crystal, symmetry, system, functional, remark, surface energy [J/m²]
(110) tetragonal NiRhMg4 surface, P4/mmm, 4.4 Å film, HSEsol, doubtful: it includes the strain energy of another functional's geometry, 1.30